Calculated properties

| Formula | Symmetry | Theory | Excess enthalpy over a mechanical mixture of F$\bar{4}$3m AlAs and F$\bar{4}$3m AlSb [meV atom⁻¹] |
|---|---|---|---|
| Al2SbAs | P-4m2 | revTPSS | 35.37 |